Calculations on H_i-F_O in θ-alumina (charge -1, spin 1/2, on the O site with 3 Al at a mean 1.83 Å, about C1 symmetry, nucleus: O with 3 Al at 1.76 to 1.79 Å, 1.76 Å from the atom with the most spin) with HSE06 (remark: this charge is never the stable one) yield an a_iso(¹⁷O) of -141 MHz, an axial component of the ¹⁷O hyperfine tensor, (A∥ − A_iso)/2 of -10.6 MHz, a quadrupolar coupling constant χ of oxygen-17 of 2.89 MHz, a ηQ of 0.43, a N↑ − N↓ in the atom's Voronoi cell of 0.079 electrons and a local s-channel spin population (PAW-sphere projection) of 0.015 electrons. Calculations on Cr on Sn's site in rutile SnO2 (P42/mnm) (charge -1, spin 3/2, about D2h symmetry, nucleus: O with 3 Sn at 2.06 Å, 3.81 Å from the atom with the most spin, mean of 4 alike) with PBEsol on HSE06 geometries (remark: not a gapped ground state in this method) yield an a_iso(¹⁷O) of -4.89 MHz, an axial component of the ¹⁷O hyperfine tensor, (A∥ − A_iso)/2 of -0.23 MHz, a quadrupolar coupling constant χ of oxygen-17 of 6.40 MHz and a N↑ − N↓ in the atom's Voronoi cell of 0.006 electrons. Calculations on Zr_Hf-C_O in monoclinic hafnium oxide (charge -1, spin 1/2, on the O site with 4 Hf at a mean 2.20 Å, about C1 symmetry, nucleus: O with 4 Hf at 2.15 to 2.23 Å, 2.68 Å from the atom with the most spin) with DD-PBE0 on HSE06 geometries (remark: this charge is never the stable one) yield an a_iso(¹⁷O) of -11.4 MHz, an axial component of the ¹⁷O hyperfine tensor, (A∥ − A_iso)/2 of -5.45 MHz, a quadrupolar coupling constant χ of oxygen-17 of -0.70 MHz and a N↑ − N↓ in the atom's Voronoi cell of 0.034 electrons. With HSE06, we obtain for Hf on Zr's site next to Nb on Zr's site in monoclinic ZrO2 (P21/c) (charge -1, spin 1, about C1 symmetry, nucleus: O with 3 Zr at 2.15 to 2.23 Å and 1 Nb at 2.28 Å, 2.28 Å from the atom with the most spin) an a_iso(¹⁷O) of 0.68 MHz, an axial component of the ¹⁷O hyperfine tensor, (A∥ − A_iso)/2 of 1.47 MHz, a quadrupolar coupling constant χ of oxygen-17 of 0.42 MHz, a ηQ of 0.73, a N↑ − N↓ in the atom's Voronoi cell of 0.045 electrons and a Np↑ − Np↓ in the atom's PAW sphere of 0.008 electrons.